formula & functional & remark & shortest adsorbate-to-substrate Ir–Si bond distance [Å] & shortest bond between an Ir atom of the adsorbate and an Ir atom of the surface [Å] & shortest adsorbate-to-substrate C–Ir bond distance [Å] & largest Ir-C bond length inside the adsorbate [Å] & longest C-C bond length in the adsorbate [Å] & carbon–oxygen bond length in the adsorbate [Å] \\
\hline
IrCp(CO) adsorbed on Si-terminated IrSi(011) (axes b < a < c) & rev-vdW-DF2 & some starts fell apart, so it may be short-lived & 2.32 & 2.78 & 2.21 & 2.18 & 1.49 & 1.16 \\